DFT results

rigid-ion Morse (force field) predicts that ilmenite-type CaO₃Sn (uniaxial ε_[0001] = +1%, ε_⊥ = 0) has an energy relative to the unstrained cell of 0.762 meV/atom and a uniaxial stress, positive in tension of 1.802 GPa.

rVV10 predicts that BiGe₂SbTe₅ (space group #156) has an energy of formation of -0.13 eV/atom.